Simulation summary

formula  space group  case  theory  remark  result
ionizing electron–CHF2OCH3 collision producing CHF2O + CH3⁺ + 2e in the gas phase  -  parent molecule: difluoromethyl methyl ether  ωB97M-V//ωB97X-D3(BJ)  -  thermodynamic threshold (T = 0 K) 13.62 eV
amorphous TiO2 with 4.1 OH per nm²  -  reaction O-H* + HfCp2Cl2 → O-Hf(C5H5)2Cl* + HCl (HfCp2Cl2 = dichlorobis(cyclopentadienyl)hafnium), 1.46 nm² cell, gas at 10 Pa  transition-state theory on HSE06-D3(BJ)//r²SCAN+rVV10  not checked against measurements; one patch of a glass that a learned potential made  activation energy from the local Arrhenius slope for gaseous product desorption at 250 °C 0.62 eV; log10 of the desorption rate constant of the gaseous product in s⁻¹ at 250 °C 9.3
amorphous In-Ga-Zn oxide (In:Ga:Zn = 2:2:1)  -  Zn atom (bonded to 5 O; to 6 O without the defect; 3.96 Å from the defect) at interstitial H (charge +1; as a hydroxyl; nearest metals In at 2.4 Å, In at 2.6 Å, Ga at 2.7 Å, In at 3.1 Å and In at 3.3 Å)  LAK on r²SCAN geometries  such values missed their lab check; a learned potential made the glass; includes a lasting rearrangement of the glass; the sign means little, as η is near 1  C_Q(⁶⁷Zn) 19.7 MHz
3C-SiC  F-43m  Mo on Si's site, neutral, 2 unpaired electrons, 1e20 defects/cm³  PBEsol (partly with r²SCAN force constants) + T-matrix and Boltzmann transport  the same calculation in r2SCAN missed its lab check; leaves out scattering by the defect's spin or reorientation; may not be converged in the phonon mesh; from a small supercell, whose images affect the defect strongly  κL at 200 K 270 W m-1 K-1; κL at 400 K 158 W m-1 K-1; κL at 600 K 113 W m-1 K-1
splitting of surface-bound SiH2Cl2 into surface-bound SiHCl2 and H on the Co/Si-terminated (100) face of CoSi already carrying 20.5 adsorbed cobalt atoms per square nanometer  -  simulation cell of 1.17 nm² in the surface plane  harmonic transition-state theory on RPBE//rev-vdW-DF2  it may split as it lands; the saddle is mainly another motion than the bond's breaking; further bonds break past the saddle; the reactant is unbound in this method, so this means little  lg(k_fwd/s⁻¹) at 200 °C 12.0; lg(k_fwd/s⁻¹) at 300 °C 12.0; lg(k_fwd/s⁻¹) at 400 °C 12.1
Sc-terminated ScSi(010) slab with one F atom substituted for Sc in its uppermost atomic plane  -  axes c < a < b, F relaxes off the site  RPBE on rescaled rev-vdW-DF2 geometries  the same calculation in rev-vdW-DF2 missed its lab check on pure metals; run without spin, though it may be magnetic; metastable, as the impurity lies over 1 eV lower away from the site  F-for-Sc substitutional energy with μ(F) = E(HF, gas) − ½E(H2, gas) and μ(Sc) = E(solid Sc) per atom 2.67 eV; segregation energy E_seg with respect to the same type of site at a depth of 4.8 Å (negative if this site is favoured) 0.09 eV
Cu substituting for Co at the coincidence interface of Si-terminated CoSi2(111) with Ta-terminated WC-type TaN(0001)  -  area per solute 0.86 nm², supercell with 7:12 surface cells, rotation angle 10.9°, in-plane strains in TaN of -2.2% and -2.2%  DFT-PBEsol  the same calculation in r2SCAN missed its lab check; an idealized interface, with no sites tried inside the TaN; the conductor would break within itself first  change in ideal work of separation per segregant atom, Rice-Wang thermodynamic model, segregant on the CoSi2 fracture surface (negative if embrittling) -0.59 eV
amorphous oxide of In and Zn in the atomic ratio 1:3  -  O atom (bonded to 3 In and 1 Zn at 1.96 to 2.62 Å), sample 2, generated by quenching, no defect introduced  LAK on r²SCAN geometries  such values missed their lab check; a learned potential made the glass  NQCC C_Q for ¹⁷O 1.46 MHz